1. CSiO4 [C222_1]: GGA-PBE hole mass (harmonic mean over directions) 2.014 m_e
2. Ni2Pd2Pt3 [R3m]: MACE-MPA-0 (machine-learned potential) elastic constant C44 49.86 GPa
3. SnGe2SiO8 [C2/m]: r2SCAN meta-GGA hole mass (harmonic mean over directions) 1.392 m_e
4. NbW2Ta [Pmmm]: r2SCAN meta-GGA (remark: doubtful: it includes the strain energy of another functional's geometry) energy of formation 0.0 eV/atom